DFT results

HSE06 run on C10H14N2NiO6 in P21 finished: calculated band gap = 4.2 eV